DFT results

Task: estimate the r2SCAN+rVV10 result for BaMoO3(110) [Pm-3m] on a Ga2O3(100) [C2/m] substrate (remark: this method failed a lab check: work of separation).
Answer: work of interfacial separation 0.86 J/m^2

Task: estimate the r2SCAN+rVV10 with HSE06 band edges result for a film of Co(100) [Fm-3m] on Si3Ge(110) [P-4m2] [diamond structure (100)] (remark: this method failed a lab check: a barrier's change between two metals on one substrate).
Answer: barrier height ΦBn 0.53 eV and barrier height ΦBp 0.29 eV

Q: What does r2SCAN with HSE06 band edges give for the Ca5Si3/Si(100) contact, with Ga segregated at the interface (remark: this method failed its lab check)?
A: The barrier height ΦBn is 0.91 eV and the barrier height ΦBp is 0.21 eV.

Q: What does DFT-r2SCAN give for the CuNi–HfO2 interface (remark: a learned potential made the glass; this method failed a lab check: effective work function on HfO₂)?
A: The metal gate effective work function is 4.132 eV.

Q: What does r2SCAN with HSE06 band edges give for Tb on In2AsP(001) (remark: this method failed a lab check: a barrier's change between two contacts on one III–V crystal; this method failed a lab check: a barrier's change between two nitrides or other such compounds on Si or Ge; 4f levels left out)?
A: The barrier height ΦBn is -0.56 eV and the barrier height ΦBp is 1.31 eV.

Q: What does r2SCAN+rVV10 give for MoO2(100) [P42/mnm] on a RuAl2(101) [Fddd] substrate (remark: this method failed a lab check: work of separation)?
A: The work of interfacial separation is 2.17 J/m^2.

Q: What does r2SCAN+rVV10 with HSE06 band edges give for a film of TiGe2(111) [Fddd] on CuAlS2(101) [I-42d] (remark: this method failed a lab check: a barrier's change between two metals on one substrate)?
A: The barrier height ΦBn is 1.62 eV and the barrier height ΦBp is 1.52 eV.

Q: What does r2SCAN with HSE06 band edges give for the IrO2/ZnO(0001) contact (remark: this method failed its lab check)?
A: The barrier height ΦBn is 1.64 eV and the barrier height ΦBp is 0.86 eV.

Q: What does r2SCAN+rVV10 give for P4/nmm LaCuOS(101) on I4/mmm Ba4Sb2O(001)?
A: The work of interfacial separation is 0.74 J/m^2, the shortest distance across the interface is 2.51 Å and the interface dipole potential step ΔV is -1.39 eV.

Q: What does r2SCAN+rVV10 give for TaB2(10-11) [P6/mmm] on an Ag3AsSe3(11-20) [R3c] substrate?
A: The shortest distance across the interface is 2.05 Å and the interface dipole potential step ΔV is -0.39 eV.

Task: estimate the r2SCAN+rVV10 with HSE06 band edges result for a film of WN(0001) [P-6m2] on NaMgF3(001) [Pnma] (remark: this method failed a lab check: a barrier's change between two metals on one substrate).
Answer: barrier height ΦBn 2.84 eV and barrier height ΦBp 6.77 eV

Q: What does r2SCAN with HSE06 band edges give for the Rh2Sn/GaN(0001) contact (remark: this method failed its lab check)?
A: The barrier height ΦBn is 1.28 eV and the barrier height ΦBp is 1.87 eV.